DFT results

Task: estimate the DFT-r2SCAN result for the Si vacancy (V_Si) near the SiO2/4H-SiC(1-100) interface (1.0 Å into 4H-SiC from interface 1, site bonded to 3 C + 1 O) (remark: one site in one model; the defect moves or rebonds away from this site; includes a wider rearrangement of the stack; the same calculation in HSE06 missed its lab check).
Answer: Et − Ev (+2/+1), 4H-SiC 0.66 eV, Et − Ev (+1/0), 4H-SiC 1.15 eV and Et − Ev (0/-1), 4H-SiC 1.81 eV